First-principles data

## aqueous cleavage of the Ge-Ge bond of GeH3-GeH3 (a cluster model of germanium) by HF2⁻ with NH4⁺, with 3 extra waters treated explicitly, 1 mol L⁻¹ preassembled etchant, direct pathway involving no adduct
LC-ωPBE-D3(BJ)/SMD//B3LYP-D4 results
remark: this method missed its lab check
Gibbs energy of the reactant complex relative to the separated reactants (25 °C): 30.4 kJ/mol
Gibbs energy of the transition state relative to the separated reactants (Ge-F forms, Ge-Ge breaks and H transfer, 25 °C): 157.8 kJ/mol
Gibbs energy of the product complex relative to the separated reactants (25 °C): 31.6 kJ/mol

## amorphous ternary oxide containing indium and gallium in a mole ratio of 1 to 5, O atom (bonded to 1 In and 2 Ga; 3.05 Å from the defect) at an O vacancy holding one H (charge +1; as H on metal; the missing O was bonded to 3 Ga; nearest metals Ga at 1.7 Å, Ga at 2.1 Å, Ga at 2.2 Å, Ga at 3.4 Å and Ga at 3.6 Å)
r²SCAN results
remark: such values missed their lab check; a learned potential made the glass; the structure isn't a minimum in HSE06
quadrupole coupling C_Q of ¹⁷O: 6.18 MHz
field-gradient asymmetry η: 0.33

## LaCl3(10-10), top La atom (originally bonded to 8 Cl) carrying 3 HCOO (the surface has 3 Cl fewer), 1.96 nm² cell
r²SCAN+rVV10 results
Bader charge of the La atom: 2.23 e
total Bader charge of the ligands: -2.25 e
outward displacement of the La atom: 0.02 Å
length of the La atom's shortest bond to the surface: 2.92 Å
number of the La atom's remaining bonds to the surface: 5

## (Ga, V) co-doped monoclinic ZrO2 (P21/c) with 9.38% Ga and 9.38% V on the cation sites, zero external stress, random alloy modelled by one Zr26Ga3V3O64 SQS
r²SCAN+rVV10 results
remark: not checked against measurements
shortest edge of the pseudocubic cell: 5.094 Å
middle edge of the pseudocubic cell: 5.098 Å
longest edge of the pseudocubic cell: 5.364 Å

## CH2CHCH(ads) → CHCHCH(ads) + H(ads) on the Pt(111) surface
harmonic transition-state theory on optB88-vdW//rev-vdW-DF2 results
remark: the same calculation in rev-vdW-DF2 missed its lab check on barriers
log10 of the forward rate constant in s⁻¹ (200 °C): 4.5
log10 of the forward rate constant in s⁻¹ (300 °C): 6.0
log10 of the forward rate constant in s⁻¹ (400 °C): 7.1
log10 of the backward rate constant in s⁻¹ (300 °C, per site at unit coverages): 7.0

## initially bare Si0.5Ge0.5(100), with buckled dimers (p(2×2)), after adsorbing 8.2 Cl per nm², 1.23 nm² cell
r²SCAN+rVV10 results
remark: a rebuilt layer, which a real surface needn't reach; one random arrangement of the alloy
mean Bader charge before the modification (surface Si bonded to 1 Cl of the added atoms): 0.06 e
mean Bader charge after the modification (surface Si bonded to 1 Cl of the added atoms): 0.78 e
mean length of the intact back bonds to Ge, Si before the modification (surface Si bonded to 1 Cl of the added atoms): 2.370 Å
mean length of the intact back bonds to Ge, Si after the modification (surface Si bonded to 1 Cl of the added atoms): 2.404 Å

## hexagonal La2O3, substitutional carbon impurity at the lanthanum site (C(La)), μ_tot(q = -1) = 0 μB, μ_tot(q = -2) = 1 μB, q = -1 in a metastable atomic configuration
HISS + one-dimensional multiphonon theory with HSE06 coupling results
remark: it has rearranged away from the named sites; one charge is never the lowest (negative U); the same atoms are lower as another defect; from an extrapolated curve; such values missed their lab check badly, and real capture can be far faster
direct multiphonon capture cross-section at 300 K (electron capture at charge -1): 4.2e-16 cm²

## gaseous ZrF4(PH3), name: tetrafluoro(phosphine)zirconium
PBE0-D3(BJ)//ωB97X-D3(BJ) results
remark: not checked against measurements; another form is lower in this method
adiabatic electron affinity (the anion is in loosely held pieces): 0.33 eV
anion vertical detachment energy (the anion is in loosely held pieces): 2.08 eV

## ferroelectric o-phase (Pca21) ZrO2 (111) layer between two grounded Ru (0001) contacts, 6 cation planes thick, hcp Ru strained to fit the film, abrupt single-domain model, polarization counted from cubic fluorite, with 1/2 O removed for each outermost cation at its top interface, polarized away from the top interface
TASK on r²SCAN+rVV10 geometries results
remark: the same calculation in HSE06 missed its lab check
electron barrier (interface that the polarization points away from): 1.75 eV
electron barrier (interface that the polarization points toward): 2.18 eV
hole barrier (interface that the polarization points away from): 3.31 eV
hole barrier (interface that the polarization points toward): 2.88 eV

## rupture of the Si–O bond of Si(NH2)3-OSiH3 (a model cluster for silicon oxynitride) by a water molecule with the aid of NH3 in aqueous solution, 3 additional explicit water molecules, 1 M etchant, associative mechanism
LC-ωPBE-D3(BJ)/SMD//B3LYP-D4 results
remark: this method missed its lab check; in ωB97M-V/SMD it lies below a neighboring minimum, so is no barrier from that side
Gibbs energy of the second transition state relative to the separated reactants (H transfer, 25 °C): 39.1 kJ/mol

## bcc W Σ7(321)[-111] symmetric tilt GB with Si solute, substitutional at W site, 5.32 solute atoms/nm²
LAK + Landauer transport results
remark: the same calculation in r2SCAN missed its lab check on pure metals' clean boundaries; the solute changed the boundary's structure; may not be converged
specific resistance added to the clean boundary's: 0.38 fΩ m²
specific resistance: 1.75 fΩ m²
mean electron reflection probability: 56.0 %
Landauer conductance per area: 0.3193 ×10¹⁵ S/m²

## aqueous cleavage of the Ge-Si bond of Ge(OH)-Si at a corner of a ten-atom cage cut from silicon and capped with H, as on a (111) face, with Si elsewhere (a cluster model of SiGe) by HF2⁻, direct mechanism with no adduct intermediate, 3 additional explicit waters, etchant concentration 1 mol/L
ωB97M-V/SMD//B3LYP-D4 results
remark: this method missed its lab check; the change with temperature is unreliable; a lower path may exist; ωB97M-V's barriers for Ge and SiGe are far above those from measured etch rates
Gibbs energy barrier at 80 °C (largest rise from the reactants or any minimum reached first): 155.0 kJ/mol
log10 of the Eyring rate per bond in s⁻¹ (80 °C, 1 mol/L of etchant): -10.1

## hydroxylated monoclinic (-111) HfO2 with surface densities of 2.3 × 10¹⁴ cm⁻² terminal OH, 2.3 × 10¹⁴ cm⁻² bridging OH and 2.3 × 10¹⁴ cm⁻² H2O, O atom (bonded to C; accepting an H bond from O; one of 5 alike) of intact adsorbed Mo(CO)6, coverage = 0.76/nm2
r²SCAN on r²SCAN+rVV10 geometries results
Bader charge of O (ground state): -1.15 e
Bader charge of O (with the core hole, counting its charge): -0.69 e
adsorbate's gain of Bader electrons with the core hole (which overstates the charge transfer): 0.06
range of the initial-state O 1s shifts over the like atoms (highest less lowest): 0.10 eV

## (101) surface of α-cristobalite SiO2 with 4.9 Q³ silanols/nm², band of the antisymmetric C-H stretch of CH2 bonded to C and Zn (one mode per cell) at the reacting site after the step O-SiMe3* + ZnEt2 → O-ZnEt* + SiMe3Et (earlier: SiMe3(NMe2) binds at O-H and loses NMe2 as HNMe2), A_cell = 1.6 nm²
PBEsol results
remark: such values missed their lab check in r2SCAN+rVV10; the product may have lower forms
harmonic wavenumber: 2965 cm-1

## the transition state in the aqueous cleavage of the Sn-O bond of SnF3-OSn(OH)3 (a cluster model of SnO2) by OH⁻, 3 further explicit waters, etchant at 1 mol/L, hydrolysis; at this point: Sn-O breaks
ωB97M-V/SMD//B3LYP-D4 results
Sn-O Wiberg bond order (bond to the leaving group): 0.03
intrinsic atomic orbital charge on the central Sn: 2.10 e
intrinsic atomic orbital charge on the leaving O: -0.96 e

## β-Si3N4(0001) with a mixed termination of 6.0 NH and 6.0 F per nm², etch step (*N)2SiF2 + HF(g) + HF(g) → (*N)SiF3 + *NH + HF(g) (HF breaking the Si-N back bond, with a second HF as the proton's relay; once the site has reacted with 1 HF; the site also has a dative bond to *NH2), 1.50 nm² slab model
RPBE//r²SCAN+rVV10 results
remark: r2SCAN+rVV10 missed its lab check on barriers; a higher saddle may lie on the way; a lower path may exist; other bonds change too
reverse barrier (from the adsorbed products): 3.39 eV

## InGaZnO4 (R3m) containing 1.4×10²¹ cm⁻³ of Sb_Ga defects (11.1% of Ga sites), Ga and Zn on separate crystal planes, periodically arranged neutral dopants, cell fixed to the undoped r2SCAN one, site point group m, spin-orbit interaction omitted
HSE06 on r²SCAN geometries results
remark: not checked against measurements; another form is close in energy, and other methods may prefer it
mean energy of the Sb p level in the conduction band (above the valence band edge): 5.72 eV
bottom of the Sb p level in the conduction band (above the valence band edge): 5.56 eV
top of the Sb p level in the conduction band (above the valence band edge): 5.79 eV
filling of the Sb p level in the conduction band: 0.0 %
share on Sb of the Sb p level in the conduction band: 36 %

## one Se atom on free-standing monolayer h-BN with a vacancy cluster of one N and its three nearest neighbours, at the energetically deepest site
r²SCAN+rVV10 results
remark: bonds of the sheet break open
size of the largest atomic moment that opposes the main one (in its PAW sphere): 0.47 μB
size of the largest atomic moment (in its PAW sphere): 0.57 μB

## cubic diamond (C), substitutional gold (Au(C)), charge -1, spin 1, about C3v symmetry, nucleus: C with 4 C at 1.50 to 1.57 Å, 2.57 Å from the atom with the most spin, mean of 6 alike
PBEsol on HSE06 geometries results
isotropic ¹³C hyperfine coupling a: -3.90 MHz
axial ¹³C hyperfine coupling b (A∥ = a + 2b): -0.61 MHz
net spin on the atom (in its Voronoi cell): 0.015 electrons

## amorphous multicomponent oxide with In, Ga and Zn cations in a mole ratio of 1:4:1, Ga atom (bonded to 5 O; 3.78 Å from the defect) at an O vacancy holding one H (charge -1; as H on metal; the missing O was bonded to 1 In, 1 Ga and 2 Zn; nearest metals Zn at 1.9 Å, Zn at 2.0 Å, Ga at 2.2 Å, In at 2.2 Å and Ga at 3.4 Å)
LAK on r²SCAN geometries results
remark: such values missed their lab check; a learned potential made the glass; metals trap two of the electrons, and in HSE06 such forms are almost never as stable as charge +1; includes a lasting rearrangement of the glass
quadrupole coupling C_Q of ⁷¹Ga: 12.0 MHz

## otherwise H-terminated Si(110), reaction Si3H8(g) → SiH(SiH3)2* + H* (dissociative adsorption) at two top atoms that face each other across a trough (bare Si and bare Si), lateral cell area of 1.25 nm²
rev-vdW-DF2//r²SCAN+rVV10 results
remark: r2SCAN+rVV10 missed its lab check on barriers; the saddle may be that of another motion
activation barrier (from the adsorbed state): 0.01 eV
transition-state energy (relative to the separated reactants): -0.53 eV
reverse barrier: 2.05 eV
overall barrier (largest rise from any state to a later one): 0.01 eV

## fluorinated ZnO(10-10) (wurtzite) with F at 11.9 per nm², F atom (bonded to Mo, and to 2 Zn of the surface) of intact adsorbed MoF6, coverage = 0.75/nm2
r²SCAN+rVV10 results
remark: the surface is metastable, as it has a lower form; partly dissociated, with a bond stretched by over 18%; at best metastable, as a reacted form is lower; a bond of the surface opens
bond length F-Mo: 2.26 Å
shortest bond length F-Zn (to the surface): 2.03 Å
longest bond length F-Zn (to the surface): 2.05 Å
height above the adsorbate-free surface's top heavy atom: -1.5 Å

## non-crystalline Al2O3 layer over a non-crystalline InGaZn4O7 underlayer, O atom (bonded to 1 Al at 1.91 Å, 1 Zn at 2.05 Å and 2 In at 2.17 to 2.28 Å; 2.5 Å from the defect's centre; 0.5 Å into the amorphous InGaZn4O7 from the interface) at interstitial O (charge -2; 0.6 Å into the amorphous Al2O3 from the interface) in a stack
r²SCAN ΔSCF on HSE06 geometries results
remark: atoms' shifts narrowly missed their lab check; one small model of the interface; includes a wider rearrangement of the stack
core-level O 1s binding-energy shift (relative to the mean line inside the amorphous InGaZn4O7 without the defect): -0.41 eV

## Ge(111) with one F bonded to every outermost Ge atom, etch step (*Ge)GeF3 + HCl(g) → *GeH + GeClF3(g) (HCl breaking the last Ge-Ge back bond; once the site has reacted with 2 F2), A = 1.25 nm² per surface cell
r²SCAN+rVV10 results
remark: this method missed its lab check on barriers; an adsorbed atom starts beneath the surface; other bonds change too
activation barrier (from the adsorbed state): 2.09 eV
transition-state energy (relative to the separated reactants): 1.78 eV
reverse barrier (from the adsorbed products): 1.41 eV
overall barrier (largest rise from any state to a later one, desorption included): 2.09 eV

## the product complex of the gas-phase ligand exchange Ti(N(CH3)2)2Cl2 + Al(CH3)3 → Ti(N(CH3)2)(CH3)Cl2 + Al(N(CH3)2)(CH3)2, singlet
r²SCAN-D4//ωB97X-D3(BJ) results
remark: not checked against measurements
enthalpy at 298 K relative to the separated reactants: -91.3 kJ/mol

## gaseous SiH2(NHtBu), name: (tert-butylamido)dihydridosilicon
binary-encounter-Bethe (BEB) theory on G0W0 levels//ωB97X-D3(BJ) results
remark: this method missed its lab check
peak total electron-impact ionization cross section: 18.5 Å²

## Pd2Si (P-62m), W on Pd's site, the lowest of the inequivalent sites
r²SCAN results
remark: not checked against measurements
solution energy (against bulk W and bulk Pd): 2.41 eV

## Ru (P6_3/mmc, No. 194), interstitial H paired with Mo substituting for Ru, periodic simulation cell of 96 sites
r²SCAN results
remark: not checked against measurements
binding energy (of the most stable configuration found, positive if they attract): 0.046 eV

## RuAl (Pm-3m, No. 221), substitutional chromium impurity at the aluminum site (Cr(Al))
r²SCAN results
remark: not checked against measurements
solution energy (against bulk Cr and bulk Al): 1.36 eV

## breaking of the Si-N bond by NH2O⁻(aq) in SiN_x modeled as the cluster Si(NH2)3-N(SiH3)2, 3 additional explicit water molecules, 1 M etchant, associative mechanism
ωB97M-V/C-PCM//B3LYP-D4 results
remark: this method missed its lab check; the change with temperature is unreliable; ωB97M-V's Si-N barriers are far below those from measured etch rates
log10 of the Eyring rate per bond in s⁻¹ (80 °C, 1 mol/L of etchant): 3.0

## (01-12) InF3, ligand transfer F* + SiHCl(CH3)2 → H* + SiFCl(CH3)2, which hands H to a top In atom (originally bonded to 6 F), A = 1.17 nm² per surface cell
r²SCAN+rVV10 results
remark: this method missed its lab check on barriers; other bonds change too
activation barrier (from an intermediate): 0.38 eV
transition-state energy (relative to the separated reactants): -0.25 eV
reverse barrier (from the adsorbed products): 0.78 eV
overall barrier (largest rise from any state to a later one, desorption included): 0.92 eV

## grain-boundary Be in bcc Mo, S3 (112)[1-10] symmetric tilt boundary, A = 0.73 nm² per solute
r²SCAN results
remark: only its sign was checked against measurements
Rice-Wang change in the work of separation per solute atom (negative if embrittling) (solute left where the cleavage finds it): -0.78 eV
change in the work of separation per area (solute left where the cleavage finds it): -0.17 J/m²